Simulation summary

Task: estimate the r²SCAN result for CaLaPdZn (space group Amm2).
Answer: computed band gap 0.0 eV

Q: What does GGA-PBEsol give for 211 MAX phase Hf2AlC?
A: The density of states within about 0.2 eV of the Fermi level is 0.292 states/eV per atom, the shear modulus (Hill average) is 111.3 GPa, the Young's modulus (Hill average) is 265.4 GPa, the elastic constant C11 is 304.5 GPa, the elastic constant C12 is 68.12 GPa and the elastic constant C13 is 70.84 GPa.

Q: What does HSE give for MgCd5S4TeSe (space group Cm)?
A: The mean distance from Te to its 4 nearest neighbours is 2.773 Å and the mean distance from Se to its 4 nearest neighbours is 2.650 Å.

Q: What does GGA-PBEsol give for orthorhombic Mo5W (space group No. 65)?
A: The volume is 15 Å³/atom.

Task: estimate the HSE result for monoclinic Ca2N2F (space group No. 15) (+2% biaxial strain in the (001) plane).
Answer: computed band gap 0.0 eV

Task: estimate the HSE result for EuLaPt2Zn2 (space group P-3m1).
Answer: lowest optical phonon at the zone centre (negative if imaginary) 56.07 cm⁻¹

Task: estimate the r²SCAN result for trigonal SrMg2N2 (space group No. 164) (+1.5% uniaxial strain along [1-100], other dimensions held).
Answer: mean distance to the nearest neighbour 2.286 Å, shortest distance from N to its first shell of neighbours 2.170 Å and longest distance from N to its first shell of neighbours 2.212 Å

Q: What does GGA-PBEsol give for monoclinic Zn2Ga2Sn2BiSb5 (space group No. 5)?
A: The formation energy is 0.0 eV/atom.

Q: What does optB88-vdW give for monoclinic Sr4BeCdP2As2 (space group No. 6)?
A: The hole mass (harmonic mean over directions) is 0.169 m_e.

Task: estimate the rev-vdW-DF2 result for SrMg3Cu2 (space group P6/mmm).
Answer: volume 22 Å³/atom

Q: What does PET-OMAD-S+D3(BJ) (machine-learned potential) give for monoclinic Al2SSe2 (space group No. 12) (remark: without LO-TO splitting)?
A: The highest zone-center phonon is 464 cm-1.

Task: estimate the r²SCAN result for trigonal SiGe (space group No. 156) (at 4.5 GPa).
Answer: lowest optical phonon at the zone centre (negative if imaginary) 60.80 cm⁻¹

Q: What does MACE-MPA-0 (machine-learned potential) give for CdSn2Se3 (space group P-3m1)?
A: The elastic constant C44 is 21.96 GPa, the Poisson's ratio (Hill average) is 0.346, the longitudinal speed of sound in a polycrystal is 3.433 km/s, the transverse speed of sound in a polycrystal is 1.665 km/s and the elastic Debye temperature is 187.1 K.

Q: What does PET-OMat-S (machine-learned potential) give for rhombohedral BaLi4As2 (space group No. 166)?
A: The elastic constant C44 is 23.35 GPa, the Poisson's ratio (Hill average) is 0.172, the longitudinal speed of sound in a polycrystal is 4.493 km/s, the transverse speed of sound in a polycrystal is 2.829 km/s and the elastic Debye temperature is 336.5 K.

Q: What does SevenNet-l3i5 (machine-learned potential) give for orthorhombic ZrTiSi2 (space group No. 38)?
A: The shear modulus (Hill average) is 72.08 GPa, the Young's modulus (Hill average) is 183.2 GPa, the energy relative to the Pmn21 structure is 12.78 meV/atom, the Poisson's ratio (Hill average) is 0.271, the longitudinal speed of sound in a polycrystal is 6.832 km/s and the transverse speed of sound in a polycrystal is 3.829 km/s.

Task: estimate the BEEF-vdW result for LiSc2BiO6 (space group R3).
Answer: volume 13 Å³/atom

Task: estimate the GGA-PBEsol result for InN (space group F-43m) (+1.6% biaxial strain in the (001) plane, other dimensions held).
Answer: energy relative to the unstrained cell 6.206 meV/atom and mean in-plane stress, positive in tension 4.318 GPa

Q: What does HSE12 give for tetragonal Ta3HfW2 (space group No. 123)?
A: The density of states within about 0.2 eV of the Fermi level is 0.756 states/eV per atom.

Q: What does MACE-MPA-0 (machine-learned potential) give for SnGe3Si6 (space group I-4m2)?
A: The volume is 23 Å³/atom.

Q: What does BEEF-vdW give for rhombohedral Ba2NF (space group No. 166) (at 8 GPa)?
A: The computed smallest direct gap is 0.903 eV.

Q: What does r²SCAN give for rhombohedral InAlO3 (space group No. 161)?
A: The elastic constant C13 is 93.63 GPa, the elastic constant C33 is 266.5 GPa, the elastic constant C44 is 100.1 GPa, the Poisson's ratio (Hill average) is 0.259, the longitudinal speed of sound in a polycrystal is 7.370 km/s and the transverse speed of sound in a polycrystal is 4.204 km/s.

Task: estimate the PET-OMat-S (machine-learned potential) result for triclinic Ag2Cd2In2TeSe5 (space group No. 1).
Answer: shear modulus (Hill average) 13.45 GPa, Young's modulus (Hill average) 36.42 GPa, Poisson's ratio (Hill average) 0.354, longitudinal speed of sound in a polycrystal 3.309 km/s, transverse speed of sound in a polycrystal 1.572 km/s and elastic Debye temperature 168.8 K

Task: estimate the PET-MAD-S 1.6 (machine-learned potential) result for hexagonal NaBrF2 (space group No. 194).
Answer: volume 18 Å³/atom

Q: What does GGA-PBEsol give for cubic MgYNi4 (space group No. 216)?
A: The density of states within about 0.2 eV of the Fermi level is 0.865 states/eV per atom.